zircon-type ZrSiO4, F_O, charge 0, spin 1/2, about Cs symmetry, nucleus: Zr with 7 O at 2.06 to 2.28 Å and 1 F at 2.28 Å, 3.91 Å from the atom with the most spin by r2SCAN on HSE06 geometries (remark: hardly checked against measurements for such a metal; this charge is never the stable one; much of the isotropic part may be the PAW potential's error; the isotropic part is numerically unsure by about 3 MHz; the orbital term is left out, and may be large; the isotropic part lacks core polarization; in a test radical the isotropic part was over 25% off the all-electron value) → ⁹¹Zr isotropic hyperfine coupling constant 9.66 MHz
reaction Cu(P(CH3)3)(Cp)* → Cu(cyclo[CCHCHCHCH])(P(CH3)3)* + H* on Al-terminated θ-CuAl2(001) precovered with 6.6 CH3 per nm², 1.83 nm² cell by harmonic transition-state theory on r2SCAN+rVV10//rev-vdW-DF2 (remark: the same calculation in rev-vdW-DF2 missed its lab check on clean surfaces' barriers; the surface itself rearranges; the layer rearranges into a higher form than its reference, and a lower one may exist; may be too fast, as any rise to the separated fragments isn't counted) → lg(k_fwd/s⁻¹) at 200 °C 2.1, lg(k_fwd/s⁻¹) at 300 °C 3.7, lg(k_fwd/s⁻¹) at 400 °C 4.9
H3PO4-aided aqueous hydrolysis of Si-O in Si(C6H5)(OH)2-OSiH3, a cluster model of a low-κ film or a silane monolayer, 3 further explicit waters, etchant at 1 mol/L, associative path by r2SCAN-D4/SMD//B3LYP-D4 (remark: this method missed its lab check; the change with temperature is unreliable) → base-10 logarithm of the per-bond Eyring rate in s⁻¹ at 80 °C and an etchant concentration of 1 mol L⁻¹ 0.0, base-10 logarithm of the per-bond Eyring rate in s⁻¹ at 160 °C and an etchant concentration of 1 mol L⁻¹ 0.2
a-In–Ga–Zn–O with cation ratio In:Ga:Zn = 2:1:3, O atom (bonded to 4 Zn; 3.06 Å from the defect) at an O vacancy (charge 0; the missing O was bonded to 2 In and 2 Zn; nearest metals Zn at 1.4 Å, In at 1.8 Å, Zn at 1.9 Å, In at 2.5 Å and In at 3.5 Å) by HSE06 on r2SCAN geometries (remark: such values missed their lab check; a learned potential made the glass) → ¹⁷O quadrupolar coupling constant C_Q 3.10 MHz
gaseous Si(SiH3)Cl3, name: trichloro(silyl)silane by binary-encounter-Bethe (BEB) theory on G0W0 levels//ωB97X-D3(BJ) (remark: not checked against measurements) → total electron-impact ionization cross section at 12 eV 0.167 Å², total electron-impact ionization cross section at 15 eV 2.21 Å², total electron-impact ionization cross section at 20 eV 6.70 Å², total electron-impact ionization cross section at 30 eV 12.6 Å², total electron-impact ionization cross section at 50 eV 16.9 Å², total electron-impact ionization cross section at 70 eV 17.4 Å²
Ge(100)-(2×1), with one OH and one H on each dimer, and every OH on the same side of the row, Cl atom (bonded to Ge of the surface; accepting an H bond from O) of reacted HfCl4 (split into Cl3HHfO (with OH from the slab, on O) and Cl (on Ge)), coverage 0.78 per nm² by r2SCAN+rVV10 (remark: other products may be lower) → distance from adsorbate Cl to the bonded surface Ge atom 2.21 angstrom, H···A hydrogen-bond length (accepted from O) 2.26 angstrom, height above the topmost non-hydrogen atom of the adsorbate-free surface 0.4 angstrom
bare monoclinic-phase ZrO2 (-111) substrate, intact adsorbed CF4, coverage 0.75 per nm² by r2SCAN on r2SCAN+rVV10 geometries → adsorbate-induced VL shift vs. the surface before adsorption -0.24 eV
substitutional hydrogen on an oxygen site (H_O) in amorphous SnO2, mean over sites by HSE06 (remark: a learned potential made the glass; not checked against measurements; in r2SCAN it would probably ionise first at some sites) → lowest single-hop barrier from metal-bound H to hydroxyl, charge state +1 0.85 eV, min. hopping barrier (single hop), H moving among metals, charge state +1 1.58 eV